Simulation summary

crystal, space group, case, theory, remark, result
tetragonal Sc2AgGa2, "P4/mbm, #127", -, BEEF-vdW, -, electronic DOS in a window of about ±0.2 eV centered on the Fermi energy 0.694 states/eV per atom
rhombohedral ZnPb4S5, "R-3m, #166", -, MACE-MPA-0 (machine-learned potential), -, C11 23.40 GPa; C12 91.26 GPa; C13 45.05 GPa; C33 85.09 GPa; C44 15.28 GPa
triclinic V2FePtNi4Pd4, "P1, #1", -, PET-OMat-S (machine-learned potential), -, bulk elastic modulus 176 GPa
TiPt3SiGe, P-6m2, -, r2SCAN, -, cell volume per atom 15.0 Å³/atom
tetragonal Nb2AlW12, "I4/m, #87", "[110], [001] shear strain component = +1.5%", r2SCAN, -, electronic DOS in a window of about ±0.4 eV centered on the Fermi energy 0.549 states/eV per atom; energy relative to the unstrained structure 1.273 meV atom⁻¹; shear stress 1.716 GPa
hexagonal KSrSiO3F, "P-6m2, #187", -, SevenNet-0 (machine-learned potential), -, lowest optical phonon frequency at Γ (imaginary shown as negative) -118.7 cm-1
cubic Ta3NbCo8Ga4, "Pm-3m, #221", in the ferromagnetic phase, PBEsol, -, lattice parameter a 5.877 Å; ρ_calc 11.34 g/cc; average nearest-neighbour interatomic distance 2.542 Å
monoclinic Ge6S3Se2Te, "Cm, #8", -, PBEsol, -, enthalpy of formation -0.23 eV atom⁻¹
Mg3Hg2Se5, I-4m2, -, LDA, -, average electron effective mass 0.09 m0
tetragonal TiNi6Si, "P4/mmm, #123", keeping the VNi6Si lattice, vdW-DF-cx, -, electronic DOS in a window of about ±0.2 eV centered on the Fermi energy 0.374 states/eV per atom
hexagonal ZrMnGaC, "P-6m2, #187", -, TM, -, net magnetic moment μ 0.35 μB per atom
rhombohedral Be2BO3H, "R-3c, #167", -3% (0001) biaxial strain, r2SCAN, -, cell volume per atom 9.2 Å³/atom
rhombohedral CoAg6, "R-3m, #166", -, vdW-DF-C09, doubtful: it includes the strain energy of another functional's geometry, enthalpy of formation 0.25 eV atom⁻¹
orthorhombic Hf4C3Se, "Cmmm, #65", -, rMS-RPBEl, -, enthalpy of formation -0.87 eV atom⁻¹
pyrochlore yttrium zirconate, -, +3.6% strain applied along the [001] axis, SevenNet-l3i5 (machine-learned potential), -, energy relative to the unstrained structure 13.47 meV atom⁻¹; uniaxial stress σ (positive in tension) 8.984 GPa
trigonal CsTlTaCl6, "P3m1, #156", -3% (0001) biaxial strain, r2SCAN, -, lattice strain perpendicular to the (0001) planes 1.775 %